{"formula": "Ti₄N₃", "sg": "Cmmm, #65", "xc": "r²SCAN", "ΔHf [eV per atom]": -1.8}
{"formula": "Pt₃Ag₂Cu", "sg": "P3̄m1, #164", "xc": "OFR2", "ΔHf [eV per atom]": -0.1}
{"formula": "ZrPt₂S₂Se₄", "sg": "Cm, #8", "xc": "rVV10", "ΔHf [eV per atom]": -0.7}
{"formula": "La₃CuAl₃Ge₂", "sg": "P6̄2m, #189", "xc": "PET-MAD-S 1.6 (machine-learned potential)", "ΔHf [eV per atom]": -0.7}
{"formula": "Zr₃Zn", "sg": "Pmmm, #47", "xc": "HSE06", "ΔHf [eV per atom]": 0.0}
{"formula": "ordered Hf₀.₅Ti₀.₅Al₃", "sg": "P4/mmm, #123", "xc": "r²SCAN", "ΔHf [eV per atom]": -0.4}
{"formula": "Ta₂VPt", "sg": "P4/mmm, #123", "xc": "OFR2", "ΔHf [eV per atom]": -0.3}
{"formula": "Sc₃CoAl₃Si₂", "sg": "P6̄2m, #189", "xc": "HSE06", "ΔHf [eV per atom]": -0.7}
{"formula": "Pt3S2O2Te2", "sg": "Cm", "xc": "r²SCAN", "ΔHf [eV per atom]": -0.3}
{"formula": "RbCs₂P", "sg": "Fm3̄m, #225", "xc": "r²SCAN", "ΔHf [eV per atom]": -0.2}
{"formula": "Mg₂Cd₄ZnSe₇", "sg": "R3m, #160", "xc": "vdW-DF-C09", "remark": "doubtful: it includes the strain energy of another functional's geometry", "ΔHf [eV per atom]": -0.8}
{"formula": "CdBePH", "sg": "P3m1", "xc": "PBEsol", "ΔHf [eV per atom]": 0.1}
{"formula": "Ba₃Lu₂S₆", "sg": "I4/mmm, #139", "xc": "LDA", "ΔHf [eV per atom]": -2.2}
{"formula": "SrPdP", "sg": "P6₃/mmc, #194", "xc": "MS-B86bl", "ΔHf [eV per atom]": -1.0}
{"formula": "CaAuAs", "sg": "P63mc", "xc": "LDA", "remark": "doubtful: it includes the strain energy of another functional's geometry", "ΔHf [eV per atom]": -0.9}
{"formula": "WPd₂", "sg": "Immm, #71", "xc": "PBEsol", "ΔHf [eV per atom]": -0.1}